Computed values

Crystal	Space group	Case	Functional	Remark	Result
TaCo2	Fd-3m, no. 227	-	PBEsol	doubtful	total spin magnetic moment of the cell 4.791 Bohr magnetons
Hf5S7Se3	-	Br_S defect (site 6 of 7) in a sheet, 1 out of 14	PBEsol	doubtful	total spin magnetic moment of the cell 0.305 Bohr magnetons; largest on-site spin moment 0.032 Bohr magnetons
LN-type ZnTiO3	-	W_Ti defect, 1 out of 8	PBEsol	-	total spin magnetic moment of the cell 1.998 Bohr magnetons
Ti3SiO8	Cm, no. 8	neutral Ti_i defect, 36-site supercell	PBEsol	-	total spin magnetic moment of the cell 2 Bohr magnetons; largest on-site spin moment 0.524 Bohr magnetons
ScInAl2N4	P3m1, no. 156	neutral Li_i defect, 32-site supercell	r2SCAN	doubtful	total spin magnetic moment of the cell 0.124 Bohr magnetons; largest on-site spin moment 0.022 Bohr magnetons
Sn2TiO4	P42/mbc	Pd substituting for Sn, 1 in 8	PBEsol	doubtful	total spin magnetic moment of the cell 0.156 Bohr magnetons; largest on-site spin moment 0.044 Bohr magnetons
L10 PtMn	-	Si_Pt defect, 1 out of 16	HISS	-	total spin magnetic moment of the cell 0.000 Bohr magnetons
Mg2SnZnO4	Pmm2, no. 25	Au_Zn defect, 1 out of 4	LDA	doubtful	total spin magnetic moment of the cell 0.000 Bohr magnetons; largest on-site spin moment 0.000 Bohr magnetons
scheelite-type ScVO4	I41/a, no. 88	Cr_V defect, 1 out of 4	r2SCAN	-	total spin magnetic moment of the cell 1 Bohr magnetons; largest on-site spin moment 0.840 Bohr magnetons
BaIn2Te4	I422, no. 97	neutral Te_In defect, 28-site supercell	PBEsol	doubtful: the moment doesn't fit the electron count, so bands are partly filled on this k-mesh	total spin magnetic moment of the cell 0.611 Bohr magnetons; largest on-site spin moment 0.134 Bohr magnetons
ζ-V2O5	-	neutral Vac_O defect (site 7 of 8), 42-site supercell	PBEsol	doubtful: the moment doesn't fit the electron count, so bands are partly filled on this k-mesh	total spin magnetic moment of the cell 1.333 Bohr magnetons; largest on-site spin moment 0.231 Bohr magnetons
Co5Pd2Ni	R3m, no. 160	Al_Co defect (site 2 of 5), 5% Al doping	r2SCAN	doubtful: differences from other cells or methods may come from unequal k-meshes, smearings or other settings	total spin magnetic moment of the cell 38.55 Bohr magnetons
monoclinic WO3	P21/c, no. 14	Lu_W defect (site 2 of 2), 1 out of 8	vdW-DF2	doubtful: a missing or small moment may come from starting with too little spin, or none	total spin magnetic moment of the cell 0.949 Bohr magnetons; largest on-site spin moment 0.347 Bohr magnetons
BaTiAs2O8	C2/m, no. 12	Ge_As defect, 1 out of 8	r2SCAN	-	total spin magnetic moment of the cell 1 Bohr magnetons; largest on-site spin moment 0.706 Bohr magnetons
ilmenite-type NiTiO3	-	Sc_Ni defect, 12.5% Sc doping	LDA	not the ground state	total spin magnetic moment of the cell 13 Bohr magnetons; largest on-site spin moment 1.448 Bohr magnetons
MnSbS2Br	C2/m, no. 12	Cr_Mn defect (next to 4 Br and 2 S), 16.7% Cr doping	r2SCAN	-	total spin magnetic moment of the cell 29 Bohr magnetons; largest on-site spin moment 4.472 Bohr magnetons
KAgRuCl6	P312	neutral He interstitial, 27-atom cell	LDA	-	total spin magnetic moment of the cell 6 Bohr magnetons; largest on-site spin moment 1.199 Bohr magnetons
keatite (SiO2)	-	Pd_Si defect (site 1 of 2), 1 out of 12	LDA	-	total spin magnetic moment of the cell 2 Bohr magnetons; largest on-site spin moment 0.804 Bohr magnetons
Ba3Sn2O7	P2/m, no. 10	Na_Ba defect (8-fold site), 1 out of 6	r2SCAN+D3(BJ)-ATM	-	total spin magnetic moment of the cell 1 Bohr magnetons; largest on-site spin moment 0.272 Bohr magnetons
BaPdI4O12	P1	Sn substituting for I (site 3 of 4), 12.5% Sn	LDA	-	total spin magnetic moment of the cell 1 Bohr magnetons; largest on-site spin moment 0.360 Bohr magnetons
MnRhAsO	P4/nmm, no. 129	neutral V_Mn defect, 32-site supercell	HISS	-	total spin magnetic moment of the cell 5.866 Bohr magnetons; largest on-site spin moment 4.306 Bohr magnetons
In5As3S3	Pm, no. 6	Cd_In defect (next to 4 As), 1 out of 15	LDA	doubtful	total spin magnetic moment of the cell 0.000 Bohr magnetons; largest on-site spin moment 0.000 Bohr magnetons
Cd5ZnS4Te2	P3m1, no. 156	P_Te defect (site 2 of 2), 1 out of 8	PBEsol	doubtful: the moment doesn't fit the electron count, so bands are partly filled on this k-mesh	total spin magnetic moment of the cell 0.555 Bohr magnetons; largest on-site spin moment 0.096 Bohr magnetons
LaNiO3	Imma, no. 74	neutral V_La defect, 40-site supercell	HISS	-	total spin magnetic moment of the cell 5 Bohr magnetons; largest on-site spin moment 1.202 Bohr magnetons